DFT results

Mo(110)-(2×1)-O (θ = 1/2, 3-fold hollow sites), surface Mo atom (bonded to O and 10 Mo, and to O of the adsorbate; 1.1 Å below the adsorbate-free surface's top heavy atom) beside reacted AlMe2(OiPr) (split into C4H10AlO (on Mo and O) and CH3 (on Mo)), coverage = 0.89/nm2 by PBEsol ΔSCF on r2SCAN+rVV10 geometries (remark: its lab check passed, but had no case like this; other products may be lower) => EB(Mo 3d5/2) (EF = 0, calibrated to one experimental line) 227.97 eV, molybdenum 3d5/2 core-electron binding energy shift (ΔCEBE) from the same level in the substrate 0.07 eV